## CuNbTe2 (space group P21/m)
PET-OMat-S (machine-learned potential) results
formation energy from the elements: -0.34 eV per atom

## TiRu2Si (space group Fm-3m), -0.5% uniaxial strain along [110]
r²SCAN results
E_strained − E_unstrained: 0.425 meV/atom
uniaxial normal stress (compression negative): -1.810 GPa

## K2LiAg3V2O8 (space group P-4), -2% biaxial strain in the (001) plane
GGA-PBEsol results
remark: doubtful
hole effective mass (harmonic mean over directions): 1.585 mₑ

## CrPS4, two-dimensional crystal
HSE results
maximum site-projected spin moment: 3.028 μB